DFT results

According to HISS, oxygen vacancy near the a-SiO2/a-InGaZnO4 interface (model 2) (at a depth of 3.2 Å in amorphous InGaZnO4 from interface 1) (remark: one site in one model; the glass itself may hold the carrier; a nearby site is lower; a lower state of another sort isn't counted; a lower structure may be missing; the same calculation in HSE06 missed its lab check) has a +2/0 CTL referenced to the VBM of amorphous InGaZnO4 of 2.73 eV.